crystal	space group	case	functional	result
TiIrRhZn	F4̄3m, #216	-	PET-OMat-S (machine-learned potential)	G_VRH 95.41 GPa; Young's modulus (Voigt–Reuss–Hill average) 248.2 GPa; maximum zone-centre vibrational frequency of the computational cell 233.2 1/cm; Hill-averaged Poisson ratio 0.301; aggregate compressional wave velocity VP 5.310 km s⁻¹; polycrystalline shear wave velocity 2.835 km s⁻¹
Fe₃Co₃Pt₂	Pmm2, #25	1:1 superlattice	DFT (PBEsol)	largest local spin magnetic moment μ_spin 2.563 μB